According to HSE06, Rb₂GaVF₆ (space group R3̄m) has a maximum magnitude of the atomic-sphere moment μ(V) of 1.55 μ_B.
At the HSE06 level, CrV5(PO4)6 (space group P1) shows a maximum magnitude of the atomic-sphere moment μ(Cr) of 2.40 μ_B and a maximum magnitude of the atomic-sphere moment μ(V) of 1.58 μ_B.
At the HSE06 level, BaNi2Sc8O15 (space group Cmc21) shows a maximum magnitude of the atomic-sphere moment μ(Ni) of 1.69 μ_B.
According to HSE06, CsSrTiF₆ (space group Imma) has a maximum magnitude of the atomic-sphere moment μ(Ti) of 0.71 μ_B.
According to HSE06, Zn₃Fe₂O₇ (space group Cmc2₁) has a maximum magnitude of the atomic-sphere moment μ(Fe) of 3.33 μ_B.
According to HSE06, FePdPt₂O₆ (space group Cmmm) has a maximum magnitude of the atomic-sphere moment μ(Fe) of 3.55 μ_B.
According to HSE06, post-perovskite Fe₂O₃ (space group Cmcm) has a maximum magnitude of the atomic-sphere moment μ(Fe) of 3.98 μ_B. As measured, Fe2O3 (hematite, R-3c) has an ordered moment of 4.9 μB (for Fe, bulk).
According to HSE06, MnBrCl (space group C2/m) has a maximum magnitude of the atomic-sphere moment μ(Mn) of 4.50 μ_B.
According to HSE06, AgSeO₃ (space group P2₁/m) has a maximum magnitude of the atomic-sphere moment μ(Ag) of 0.23 μ_B.
At the HSE06 level, Na₂AlF₆ (space group P2₁/c) shows a maximum magnitude of the atomic-sphere moment μ(F) of 0.25 μ_B.
According to HSE06, BaSr₄Fe₅O₁₅ (space group Cmmm) has a maximum magnitude of the atomic-sphere moment μ(Fe) of 3.62 μ_B.
At the HSE06 level, Cu2OI (space group I-42d) shows a maximum magnitude of the atomic-sphere moment μ(Cu) of 0.37 μ_B, a maximum magnitude of the atomic-sphere moment μ(O) of 0.18 μ_B and a maximum magnitude of the atomic-sphere moment μ(I) of 0.12 μ_B.
At the HSE06 level, K₃Ce₂HgS₆ (space group C2/m) shows a maximum magnitude of the atomic-sphere moment μ(Ce) of 0.65 μ_B.
At the HSE06 level, LiBiCu₂F₈ (space group I422) shows a maximum magnitude of the atomic-sphere moment μ(Cu) of 0.81 μ_B.
At the HSE06 level, ZrV(PO₄)₂ (space group C2/m) shows a maximum magnitude of the atomic-sphere moment μ(V) of 2.23 μ_B.
According to HSE06, ZnCrAs₂O₇ (space group P2₁/c) has a maximum magnitude of the atomic-sphere moment μ(Cr) of 3.10 μ_B.